- rhombohedral InAlO₃ [R3m], ε_biax = -3% in the (112̄0) plane: AM05 elastic strain energy 18.13 meV atom⁻¹, average in-plane stress (tensile positive) -8.543 GPa